First-principles data

formula & space group & case & method & remark & result & experimental value \\
\hline
MgLa6Al & P4/mmm & - & PET-OMAD-S (machine-learned potential) & - & bulk modulus 35 GPa & - \\
Al$_2$NP & No. 156 & +2.4% biaxial strain in the (0001) plane, other dimensions held & RPBE & - & energy relative to the unstrained cell 12.82 meV/atom; mean in-plane stress, positive in tension 5.307 GPa & - \\
PbS$_2$Zn & No. 156 & - & MACE-MPA-0 (machine-learned potential) & doubtful: it includes the strain energy of another functional's geometry & formation energy -0.5 eV/atom & - \\
PtS$_2$SnTe$_2$ & No. 10 & +0.75% biaxial strain in the (001) plane & DFT-PBEsol & - & volume 24 Å³/atom & - \\
N$_3$Ti$_2$Zr & No. 12 & C2/m order & DFT (LDA) & - & volume 10 Å³/atom & - \\
Si2CGe & Cm & -1.2% biaxial strain in the (010) plane & DFT-PBEsol & - & lattice constant a 18.32 Å; lattice constant b 3.444 Å; lattice constant c 5.923 Å; density 3.963 g/cm³; mean distance to the nearest neighbour 2.038 Å; shortest distance from C to its first shell of neighbours 1.878 Å & - \\
HfO$_8$Ti$_3$ & No. 8 & +4.5% shear strain between [100] and [010] & PET-MAD-S 1.6 (machine-learned potential) & - & energy relative to the unstrained cell 2.559 meV/atom; shear stress 1.449 GPa & - \\
C$_6$Si$_5$Sn & No. 5 & at 20 GPa & DFT-r2SCAN & - & volume 10 Å³/atom & - \\
InN$_2$Sc & No. 166 & at 12 GPa & DFT-PBEsol & - & change in volume -5.289 % & - \\
SSe$_3$W$_2$ & No. 8 & +1.5% biaxial strain in the (100) plane & optB88-vdW & - & electron effective mass 0.51 m_e & - \\
pyrite-type O$_2$Sn & No. 205 & - & DFT-PBEsol & - & shear modulus (Hill average) 105.4 GPa; Young's modulus (Hill average) 271.1 GPa; elastic constant C11 343.7 GPa; elastic constant C12 145.5 GPa; elastic constant C44 109.8 GPa; Poisson's ratio (Hill average) 0.286 & O2Sn (P42/mnm): shear modulus 101.7 GPa, Young's modulus 263 GPa (298 K), Poisson's ratio 0.29 (298 K) \\
AlLa$_3$O$_6$ & No. 38 & - & DFT-PBE & - & formation energy -3.3 eV/atom & - \\